Computed values

HSE06 run on diamond cubic Si (space group Fd-3m), Al on Si's site next to interstitial O, charge 0, spin 1/2, about Cs symmetry, nucleus: Si with 4 Si at 2.36 to 2.37 Å, 3.66 Å from the atom with the most spin, mean of 2 alike (remark: this charge is never the stable one; probably depends on the cell's size; sensitive to the k-mesh) finished: net spin on the atom (in its Voronoi cell) = 0.025 electrons, net s spin on the atom (in its PAW sphere) = 0.001 electrons, net p spin on the atom (in its PAW sphere) = 0.011 electrons, net d spin on the atom (in its PAW sphere) = 0.001 electrons
r2SCAN on HSE06 geometries run on 4H-SiC (space group P63mc), Fe on Si's site, 4H polytype, charge +1, spin 3/2, on the hexagonal site of Si, about C3v symmetry, nucleus: Si with 4 C at 1.88 to 1.89 Å, 3.08 Å from the atom with the most spin, mean of 3 alike (remark: the ground state is unsure) finished: net spin on the atom (in its Voronoi cell) = 0.017 electrons
DD-PBE0 on HSE06 geometries run on β-Si3N4 (space group P63/m), Si on N's site next to a vacancy of N, charge -1, spin 1/2, on the N site with 3 Si at a mean 1.74 Å and the N site with 3 Si at a mean 1.74 Å, about C1 symmetry, nucleus: Si with 3 Si at 2.17 to 2.21 Å, part of the defect, 2.54 Å from the atom with the most spin (remark: this charge is never the stable one) finished: net spin on the atom (in its Voronoi cell) = 0.101 electrons
HSE06 run on monoclinic HfO2, interstitial molybdenum, charge -1, spin 1/2, about C1 symmetry, nucleus: Hf with 7 O at 2.12 to 2.27 Å and 1 Mo at 2.53 Å, 2.53 Å from the atom with the most spin finished: net spin on the atom (in its Voronoi cell) = -0.016 electrons, net d spin on the atom (in its PAW sphere) = -0.019 electrons
DD-PBE0 on HSE06 geometries run on alpha-quartz SiO2 (space group #154), substitutional silver impurity at the silicon site, charge -2, spin 1/2, about C2 symmetry, nucleus: Si with 4 O at 1.55 to 1.66 Å, 3.34 Å from the atom with the most spin, mean of 2 alike finished: net spin on the atom (in its Voronoi cell) = 0.002 electrons